First-principles data

Formula  Symmetry  Functional  Remark  E$_{f}$ [eV atom⁻¹]
BaCrO$_{8}$S$_{2}$  #148  DFT-PBEsol  -  -1.88
Au$_{6}$Ba$_{2}$MgTl$_{5}$  #6  DFT-HSE06  doubtful: it includes the strain energy of another functional's geometry  -0.38
NaSbSr  #194  PBEsol+D3  -  -0.84
Pb$_{4}$S$_{5}$Sn  #166  PET-MAD-S 1.6 (machine-learned potential)  -  -0.65
BiSe$_{4}$Ta  #52  DFT-PBEsol  -  -0.37
La$_{2}$Sb$_{4}$Zn  #115  MS0  -  -0.86
AuCoCu$_{2}$In$_{8}$  #139  PET-OMat-S (machine-learned potential)  -  -0.06
BiInNi$_{3}$Pd  #187  DFT-PBEsol  -  0.05